r²SCAN+rVV10 gives a neutral Se vacancy in Zr3Se2Te4 (space group P-3m1) (36-atom cell, from the pure elements) (remark: doubtful: it includes the strain energy of another functional's geometry) an E_form of 3.9 eV.